Computed values

| Formula | System | Method | Remark | ⁸⁹Y Fermi contact coupling a_iso [MHz] | Axial component b of the ⁸⁹Y hyperfine tensor (where A∥ = a + 2b) [MHz] |
|---|---|---|---|---|---|
| anatase (titanium dioxide) | F-Y pair (F_{O}–Y_{Ti}), charge +1, spin 1/2, about C2v symmetry, nucleus: Y with 5 O at 2.14 to 2.33 Å and 1 F at 2.22 Å, part of the defect, 2.33 Å from the atom with the most spin | PBEsol on HSE06 geometries | a lower, rearranged state exists; the isotropic part lacks core polarization | 4.29 | -0.37 |